Calculated properties

Calculations on In$_3$AlN$_4$ (P3m1, No. 156) with HSE06 yield a theoretical widest gap near the Fermi level of 1.175 eV and a theoretical gap between filled and empty levels of 1.175 eV.

Calculations on substitutional iron on the cobalt site in NbCoPb (Imm2, No. 44) (under +3% of biaxial strain in the (110) plane, 12.5% Fe) with PBE yield a net spin moment of the cell of 1 μB and a largest spin moment on one atom of 1.225 μB.